Simulation summary

Compound	Space group	Method	Formation energy [eV/atom]
CsInTe2	C2/c	r2SCAN+rVV10	-0.88
PbInHfF7	Cm	hybrid DFT (HSE06)	-3.02
Li3PtTl	R3m	DFT (r2SCAN)	-0.41
Mn3FeF10	P-1	DFT (PBE)	-2.34